| compound | system | functional | remark | result |
|---|---|---|---|---|
| a-SiCN:H with 39 at.% H (modeled as Si36N22C28H54) | one HCl molecule, at one cell's bottleneck, centred 0.98 Å from the nearest atom of the undisturbed glass, closest contact H to H 2.05 Å | transition-state theory on r2SCAN+rVV10 | not checked against measurements; the glass is a bond-switching model; may hold only below about 10^4 Pa; for the intact gas, which may also react with the glass; the gas reacts beyond the saddle; uncertain by an order of magnitude or more; a real film may be far more permeable | log₁₀ gas permeability in mol·m/(m²·s·Pa), that cell, dilute limit, 25 °C -44.3 |
| a CuInP2S6-type monolayer of CuInP2Se6 | in a form with the mobile ion in the middle plane, moved towards the other metal, on the polar form's lattice | r2SCAN+rVV10 | not checked against measurements | ΔE relative to the polar state 93.56 meV per 10-atom cell |
| the gas-phase dissociative ionization e⁻ + SnH2Cl → SnH2⁺ (as loosely held pieces) + Cl + 2 e⁻ | - | ωB97M-V//ωB97X-D3(BJ) | not checked against measurements | thermodynamic threshold (T = 0 K) 10.57 eV |
| amorphous Al2O3 with 7.2 OH per nm² | tetrakis(tert-butoxo)hafnium adsorbed, 2.22 nm² cell | rev-vdW-DF2//r2SCAN+rVV10 | not checked against measurements; includes a surface proton's move; one patch of a glass that a learned potential made; the slab has a lower form | energy change on adsorption of the intact molecule (negative if bound) -1.75 eV |